[DFT-PBEsol] monoclinic UBaTe4(100) (space group C2/m), 6.1 Å thick: calculated energy gap = 0.00 eV
[DFT-PBEsol] tetragonal Pd8Mo(110) (space group I4/mmm), 11.6 Å thick: surface formation energy = 1.77 J/m²
[DFT (LDA)] cubic Ta2LaKO6 (space group Fm-3m) (remark: doubtful: it includes the strain energy of another functional's geometry): E_form = -3.15 eV/atom
[OFR2] hexagonal Al5Rh2 (space group P63/mmc) (remark: doubtful: it includes the strain energy of another functional's geometry): E_form = -0.74 eV/atom
[hybrid DFT (HSE06)] trigonal Ti2CeO6(11-20) (space group P-31m), 10.1 Å thick: surface formation energy = 0.97 J/m²
[TM] RuAg6IrPd (space group Imm2) (remark: doubtful: it includes the strain energy of another functional's geometry): alloy formation enthalpy from the Immm parent compounds RuAg6Pd2 and RuAg6Ir2 = -5.487 meV/atom
[SG4] monoclinic Sc4SbTe3S (space group Cm) (remark: doubtful: it includes the strain energy of another functional's geometry): E_form = -1.28 eV/atom
[DFT-PBEsol] orthorhombic HfZnMgO4 (space group Imma), neutral antisite Zn on the Hf sublattice, supercell size: 28 atoms: calculated largest eigenvalue gap in the neighborhood of the Fermi level = 2.841 eV, calculated electronic gap between occupied and empty levels = 0.000 eV
[DFT (r2SCAN)] SrIr2SnSb (space group P4/nmm): electronic DOS in a window of about ±0.2 eV centered on the Fermi energy = 0.539 states/eV per atom
[r2SCAN+D3(BJ)] monoclinic NbCl3Br (space group C2/m): isotropic shear modulus μ (Hill approximation) = 9.30 GPa, polycrystalline Young's modulus (Hill) = 23.87 GPa, νH = 0.284
[DFT (r2SCAN)] orthorhombic PtPdS4 (space group Fdd2): electronic DOS in a window of about ±0.4 eV centered on the Fermi energy = 0.504 states/eV per atom
[DFT-PBEsol] Ba2MgSbO6 (space group Fm-3m), Si substituting for Sb, 1 in 4 (remark: doubtful: the average over energy may be far from the value at the Fermi level itself, and can even change the other way): electronic DOS in a window of about ±0.4 eV centered on the Fermi energy = 0.615 states/eV per atom
[SevenNet-l3i5+D3(BJ) (machine-learned potential)] monoclinic Sn2ZrS2Se4 (space group C2/m): bulk modulus B0 = 28 GPa
[vdW-DF3-opt1] tetragonal MgSr4Ba5(101) (space group P4/mmm), 12.9 Å thick (remark: doubtful): electronic DOS in a window of about ±0.2 eV centered on the Fermi energy = 1.763 states/eV per atom
[HISS] trigonal Cr3Mo5N8 (space group P3m1), S dopant on a N site (site 7 of 8), x_S = 4.17%: electronic DOS in a window of about ±0.4 eV centered on the Fermi energy = 0.242 states/eV per atom
[MS-PBEl] cubic Co4VHf (space group F-43m), neutral Hf vacancy defect, supercell size: 24 atoms (remark: doubtful): cell spin magnetic moment = 23.87 μ_B
[DFT (r2SCAN)] triclinic In2AgPo3At (space group P1), Zn dopant on an In site (next to 4 Po), site fraction 1/8 (remark: doubtful: it includes the strain energy of another functional's geometry): substitution energy = 0.56 eV
[PET-OMat-S (machine-learned potential)] orthorhombic ZnNi2SrF8 (space group Cmmm) (remark: without LO-TO splitting): highest-frequency Γ mode without LO–TO splitting = 484 cm-1
[BEEF-vdW] hexagonal InPtTi (space group P-62m): E_form = -0.51 eV/atom
[SevenNet-l3i5 (machine-learned potential)] Cd4FeOSe4 (space group I-4): isotropic shear modulus μ (Hill approximation) = 12.93 GPa, polycrystalline Young's modulus (Hill) = 35.83 GPa, stiffness matrix element C11 = 65.51 GPa, stiffness matrix element C12 = 42.00 GPa, stiffness matrix element C13 = 47.40 GPa, stiffness matrix element C33 = 65.30 GPa
[hybrid DFT (HSE06)] CaAl2Si2-type Mg2BaAs2: E_form = -1.10 eV/atom
[SG4] monoclinic Sc3AsS (space group P21/m): atomic volume = 19.7 A^3/atom
[DFT (r2SCAN)] rhombohedral Ag3K3As2 (space group R-3m): E_form = -0.45 eV/atom
[PET-OMat-S (machine-learned potential)] orthorhombic Bi5Sc10Sb3Te2 (space group Amm2): E_form = -0.83 eV/atom
[DFT (r2SCAN)] rhombohedral MnTa3Mg4N8 (space group R-3m), P dopant on a N site (next to 3 Mg and 3 Ta), site fraction 1/16: substitution energy = 3.93 eV
[hybrid DFT (HSE06)] monoclinic Pd5Se(100) (space group C2/m), 3.8 Å thick: electronic DOS in a window of about ±0.2 eV centered on the Fermi energy = 0.603 states/eV per atom
[GAM] trigonal Ni8Co3Fe (space group P-31m) (remark: doubtful: it includes the strain energy of another functional's geometry): E_form = 0.00 eV/atom
[vdW-DF2] hexagonal InZrSc(10-10) (space group P63/mmc), 13.0 Å thick (remark: doubtful: it includes the strain energy of another functional's geometry): surface formation energy = 1.08 J/m²
[hybrid DFT (HSE06)] trigonal Ir2RuSi2(11-20) (space group P-3m1), 11.9 Å thick: calculated energy gap = 0.00 eV
[DFT (LDA)] monoclinic VNbAs2Te2 (space group C2/c): calculated energy gap = 0.00 eV
[DFT (LDA)] monoclinic Sn2CuAs3(010) (space group Cc), 12.4 Å thick: workfunction = 4.75 eV
[DFT (r2SCAN)] ST12 Ge(100), 11.9 Å slab, dangling bonds saturated with H: z_max − z_min of the non-H nuclei in the slab = 10.95 Å, shortest distance between non-H atoms = 2.447 Å